clean (110) surface of molybdenum, surface Mo atom (bonded to 10 Mo, and to N of the adsorbate; 0.1 Å above the adsorbate-free surface's top heavy atom) beside intact adsorbed HNEtMe, θ = 0.89 nm⁻² by PBEsol ΔSCF on r2SCAN+rVV10 geometries (remark: its lab check passed, but had no case like this) → core-level Mo 3d5/2 binding energy (from the Fermi level, calibrated to one measured line) 227.81 eV, core-level Mo 3d5/2 binding-energy shift (relative to the substrate's own line) -0.08 eV